{"compound": "SrIn", "space_group": "Pm-3m", "method": "HSE12s", "aggregate compressional wave velocity V_P [km/s]": 3.261, "S-wave velocity of the polycrystalline material [km/s]": 1.897, "elastic Debye temperature θ_D [K]": 194.0}
{"compound": "ordered Zn0.5Cd0.5H2F4", "space_group": "F222", "method": "r2SCAN", "remark": "doubtful: two programs disagree under PBEsol", "hole effective mass (harmonic mean over directions) [m0]": 2.767}
{"compound": "Cs2Ru4As3P", "space_group": "Amm2", "method": "N12", "cell volume per atom [Å^3/atom]": 24}
{"compound": "GaSiO3", "space_group": "P-31m", "system": "+1.5% shear deformation between [1-100] and [0001]", "method": "HSE12", "calculated lowest direct band-gap energy E_dir [eV]": 5.865}